Calculated properties

- overall reaction Mo(CH2CHCH2)4(g) + 12 H2O(g) → Mo(s) + 12 CO(g) + 22 H2(g): ωB97M(2) with measured sublimation enthalpies (remark: the same calculation in ωB97M-V missed its lab check) ΔH_298K for the reaction 13.36 eV
- the reaction Ru(tmm)(CO)3(g) + 3 O2(g) → Ru(s) + 2 CO2(g) + 5 CO(g) + 3 H2(g), tmm: trimethylenemethane: CCSD(T) with measured sublimation enthalpies ΔH_298K for the reaction -9.95 eV
- the reaction Rh(EtCp)(cod)(g) + 67/2 N2O(g) → Rh(s) + 15 CO2(g) + 7 H2(g) + 67/2 N2(g) + 7/2 H2O(g), cod: 1,5-cyclooctadiene: ωB97M-V with measured sublimation enthalpies (remark: this method missed its lab check) ΔH_298K for the reaction -101.18 eV
- the reaction Ir(EtCp)(cod)(g) + 9/2 H2(g) → Ir(s) + 15/2 C2H4(g), cod: 1,5-cyclooctadiene: ωB97M-V with measured sublimation enthalpies (remark: this method missed its lab check) ΔH_298K for the reaction 2.42 eV